First-principles data

1. CH3C(CH3)CHC(CH3)CH3 adsorbed on the Ru(10-11) surface: RPBE//rev-vdW-DF2 (remark: the same calculation in rev-vdW-DF2 missed its lab check) formation energy (against CH4(g) and H2(g)) 6.83 eV